DFT results

According to r2SCAN+rVV10//rev-vdW-DF2, TiF adsorbed on Al-terminated γ-TiAl(110) precovered with 17.5 Al per nm² (1.37 nm² cell) (remark: the same calculation in rev-vdW-DF2 missed its lab check on clean surfaces; the energy of spin polarization is rev-vdW-DF2's; the slab's lower magnetic state isn't used) has a change in adsorption energy relative to the clean surface (positive = weaker binding) of -0.07 eV.
According to optB88-vdW//rev-vdW-DF2, Ru(acac)3 adsorbed on Ru(0001) precovered with 15.7 Zn per nm² (1.59 nm² cell, acac: acetylacetonate) (remark: the same calculation in rev-vdW-DF2 missed its lab check on clean surfaces; it binds differently on the clean surface) has a change in adsorption energy relative to the clean surface (positive = weaker binding) of 2.31 eV.
According to r2SCAN+rVV10//rev-vdW-DF2, Al(CH3)3 adsorbed on Al-terminated Al3Ta(110) precovered with 17.2 Al per nm² (1.4 nm² cell) (remark: the same calculation in rev-vdW-DF2 missed its lab check on clean surfaces; an adsorbed state may be short-lived; it binds differently on the clean surface) has a change in adsorption energy relative to the clean surface (positive = weaker binding) of 0.67 eV.
According to r2SCAN+rVV10//rev-vdW-DF2, SiH4* on CsCl-structured RuSi(110), Ru/Si-terminated, precovered with 14.4 Si nm⁻² (0.97 nm² cell) (remark: the same calculation in rev-vdW-DF2 missed its lab check on clean surfaces; an adsorbed state may be short-lived; it may split as it lands; it binds differently on the clean surface) has a change in adsorption energy relative to the clean surface (positive = weaker binding) of 1.57 eV.
At the rev-vdW-DF2 level, adsorbed AlCl3 on CoAl(110) (mixed Al/Co termination, PF3 precoverage 3.3 nm⁻²) (0.91 nm² cell) (remark: this method missed its lab check on clean surfaces; an adsorbed state may be short-lived; it may split as it lands) shows a change in adsorption energy relative to the clean surface (positive = weaker binding) of 0.04 eV.
At the optB88-vdW//rev-vdW-DF2 level, HCHO on Mo(110) precovered with 1.7 ethylbenzene molecules per nm² (1.75 nm² cell, PhEt: ethylbenzene) (remark: the same calculation in rev-vdW-DF2 missed its lab check on clean surfaces; the search may have missed a lower arrangement of the layer; the clean surface's cell may differ in width) shows a change in adsorption energy relative to the clean surface (positive = weaker binding) of 0.01 eV.
According to RPBE//rev-vdW-DF2, MoCl4 adsorbate on tetragonal MoSi2(112) (Si termination) precovered with N(CH3)2 at 4.0 nm⁻² (1.24 nm² cell) (remark: the same calculation in rev-vdW-DF2 missed its lab check on clean surfaces; the surface itself rearranges; a bond is so stretched that an adsorbate may be little more than its pieces; the layer rearranges into a higher form than its reference, and a lower one may exist; an adsorbed state may be short-lived; it may split as it lands) has a change in adsorption energy relative to the clean surface (positive = weaker binding) of 4.01 eV.
At the optB88-vdW//rev-vdW-DF2 level, SiH2I2_ad on the NiSi(111) facet terminated by both Ni and Si and already bearing Cl adatoms at an areal density of 6.9 nm⁻² (1.16 nm² cell) (remark: the same calculation in rev-vdW-DF2 missed its lab check on clean surfaces; it may split as it lands; an adsorbed state may be short-lived; it binds differently on the clean surface) shows a change in adsorption energy relative to the clean surface (positive = weaker binding) of 0.13 eV.
At the rev-vdW-DF2 level, Si3H8 on NbSi2(10-12) with Si termination and an Cl precoverage of 9.1 per nm² (1.53 nm² cell) (remark: this method missed its lab check on clean surfaces; the surface itself rearranges; an adsorbed state may be short-lived; it may split as it lands; the layer has a lower arrangement that the search missed; the search may have missed a lower arrangement of the layer; may include a further rebuilding of the surface; it binds differently on the clean surface) shows a change in adsorption energy relative to the clean surface (positive = weaker binding) of 1.02 eV.
According to RPBE//rev-vdW-DF2, Rh(Me-amd)(CO)2 adsorbed on Rh(111) precovered with 10.2 O per nm² (1.57 nm² cell, Me-amd: N,N'-dimethylacetamidinate) (remark: the same calculation in rev-vdW-DF2 missed its lab check on clean surfaces; a ligand is bound by another atom than usual) has a change in adsorption energy relative to the clean surface (positive = weaker binding) of 2.11 eV.
According to RPBE//rev-vdW-DF2, AlI3 adsorbed on Al-terminated Al3Ti(110) precovered with 10.0 Cl per nm² (1.4 nm² cell) (remark: the same calculation in rev-vdW-DF2 missed its lab check on clean surfaces; the surface itself rearranges; an adsorbed state may be short-lived; it may split as it lands; the layer has a lower arrangement that the search missed; may include a further rebuilding of the surface; it binds differently on the clean surface) has a change in adsorption energy relative to the clean surface (positive = weaker binding) of 1.57 eV.
According to rev-vdW-DF2, SiH3N(CH3)2 adsorbed on the Si-terminated (111) face of C54-type TiSi2 after preadsorption of 5.9 I atoms per nm² (1.36 nm² cell) (remark: this method missed its lab check on clean surfaces; an adsorbed state may be short-lived; the layer has a lower arrangement that the search missed; it binds differently on the clean surface) has a change in adsorption energy relative to the clean surface (positive = weaker binding) of 0.55 eV.
According to rev-vdW-DF2, atomic H adsorbed on Ir(211) precovered with 1.6 hfac per nm² (1.82 nm² cell, hfac: hexafluoroacetylacetonate) (remark: this method missed its lab check on clean surfaces; the clean surface's cell may differ in width) has a change in adsorption energy relative to the clean surface (positive = weaker binding) of 0.04 eV.
According to optB88-vdW//rev-vdW-DF2, Al(CH3)2Cl/NiAl(110) (Al/Ni termination, acac precoverage 2.4 × 10¹⁴ cm⁻²) (1.64 nm² cell, acac: acetylacetonate) (remark: the same calculation in rev-vdW-DF2 missed its lab check on clean surfaces; the clean surface's cell may differ in width) has a change in adsorption energy relative to the clean surface (positive = weaker binding) of -0.04 eV.
At the r2SCAN+rVV10//rev-vdW-DF2 level, H2 adsorbed on Al/Ir-terminated IrAl(110) precovered with 11.7 H per nm² (1.02 nm² cell) (remark: the same calculation in rev-vdW-DF2 missed its lab check on clean surfaces; it may split as it lands) shows a change in adsorption energy relative to the clean surface (positive = weaker binding) of -0.01 eV.
According to r2SCAN+rVV10//rev-vdW-DF2, Ni(CH2CHCH2)Cp adsorbed on Ni-terminated δ-Ni2Si(100) (axes b < a < c) precovered with 1.9 CH2CHCH2 per nm² (1.05 nm² cell) (remark: the same calculation in rev-vdW-DF2 missed its lab check on clean surfaces; it binds differently on the clean surface) has a change in adsorption energy relative to the clean surface (positive = weaker binding) of 1.25 eV.
According to r2SCAN+rVV10//rev-vdW-DF2, MoF4 adsorbed on the Si-terminated Mo3Si(110) surface precovered with 17.7 Si atoms/nm² (1.35 nm² cell) (remark: the same calculation in rev-vdW-DF2 missed its lab check on clean surfaces; the surface itself rearranges; a bond is so stretched that an adsorbate may be little more than its pieces; the search may have missed a lower arrangement of the layer; the clean surface was searched harder than the layer) has a change in adsorption energy relative to the clean surface (positive = weaker binding) of 1.30 eV.
According to optB88-vdW//rev-vdW-DF2, AlH(CH3) adsorbed on Al-terminated θ-CuAl2(001) precovered with 2.2 Me-amd per nm² (1.83 nm² cell, Me-amd: N,N'-dimethylacetamidinate) (remark: the same calculation in rev-vdW-DF2 missed its lab check on clean surfaces; the layer has a lower arrangement that the search missed; the clean surface's cell may differ in width) has a change in adsorption energy relative to the clean surface (positive = weaker binding) of -0.22 eV.
At the r2SCAN+rVV10//rev-vdW-DF2 level, SiH3N(CH3)2 on CH3-covered, Si-terminated TaSi2(10-12) (CH3 coverage 7.9 nm⁻²) (1.53 nm² cell) (remark: the same calculation in rev-vdW-DF2 missed its lab check on clean surfaces; the surface itself rearranges; an adsorbed state may be short-lived; it may split as it lands; the layer has a lower arrangement that the search missed; it binds differently on the clean surface) shows a change in adsorption energy relative to the clean surface (positive = weaker binding) of 1.33 eV.
At the optB88-vdW//rev-vdW-DF2 level, CO adsorbed on Si-terminated NiSi2(111) precovered with 15.6 Si per nm² (1.15 nm² cell) (remark: the same calculation in rev-vdW-DF2 missed its lab check on clean surfaces; it binds differently on the clean surface) shows a change in adsorption energy relative to the clean surface (positive = weaker binding) of 0.13 eV.
According to optB88-vdW//rev-vdW-DF2, SiH2I2 adsorbed on Si-terminated MnP-type RhSi(011) (axes b < a < c) precovered with 4.4 PF3 per nm² (1.58 nm² cell) (remark: the same calculation in rev-vdW-DF2 missed its lab check on clean surfaces; an adsorbed state may be short-lived; it may split as it lands; it binds differently on the clean surface) has a change in adsorption energy relative to the clean surface (positive = weaker binding) of 0.30 eV.
At the optB88-vdW//rev-vdW-DF2 level, adsorbed SiH3SiH2SiH2 on CoSi(100) (mixed Co/Si termination, PF3 precoverage 4.3 nm⁻²) (1.17 nm² cell) (remark: the same calculation in rev-vdW-DF2 missed its lab check on clean surfaces; an adsorbed state may be short-lived; an adsorbate has partly split) shows a change in adsorption energy relative to the clean surface (positive = weaker binding) of 2.09 eV.
According to r2SCAN+rVV10//rev-vdW-DF2, SiH4 on the Si-terminated CoSi2(111) surface with a precoverage of 2.7 Cp per nm² (1.49 nm² cell) (remark: the same calculation in rev-vdW-DF2 missed its lab check on clean surfaces; the search may have missed a lower arrangement of the layer; the clean surface's cell may differ in width) has a change in adsorption energy relative to the clean surface (positive = weaker binding) of -0.04 eV.
According to optB88-vdW//rev-vdW-DF2, SiH2Cl2 adsorbed on Si-terminated IrSi(011) (axes b < a < c) carrying 7.6 preadsorbed Si per nm² (1.57 nm² cell) (remark: the same calculation in rev-vdW-DF2 missed its lab check on clean surfaces; an adsorbed state may be short-lived) has a change in adsorption energy relative to the clean surface (positive = weaker binding) of -0.02 eV.